DFT results

the aqueous equilibrium [VO2(C2H4O2)(H2O)3]⁺ + C2H4O2 ⇌ [VO2(C2H4O2)2(H2O)2]⁺ + H2O, ligand, in any protonation state: acetate by r2SCAN-D4/SMD//B3LYP-D4 with 12 explicit outer waters (remark: not checked against measurements, and ωB97M-V/SMD's mean absolute error on binding constants is 2.5 log units) -> log K at 25 °C -3.3
[Ag(C₂O₄)₂]3- in aqueous media, roughly T-shaped, singlet, ligand bound by 3 carboxyl O; ligand, in any protonation state: oxalate by B3LYP-D4/C-PCM with no outer waters -> min. Ag–O bond length (ligand carboxyl O) 2.188 Å, maximum Ag–O(carboxyl) bond distance 2.414 Å
hexagonal La₂O₃ in #164, v_O–Hf_La, charge 0, spin 1/2, on the O site with 4 La at a mean 2.39 Å, about Cs symmetry, nucleus: La with 7 O at 2.36 to 2.70 Å, 3.76 Å from the atom with the most spin by r2SCAN on HSE06 geometries (remark: this charge is never the stable one) -> spin density integrated over the atom's Voronoi cell 0.020 electrons
reaction MoH2Cp2* → MoHCp2* + H* on Mo(321) precovered with 1.8 (Cp) per nm², in-plane cell area 1.67 nm² by rev-vdW-DF2 (remark: this method missed its lab check on clean surfaces' barriers) -> transition-state energy relative to that on the clean surface, both referenced to the gas phase 1.13 eV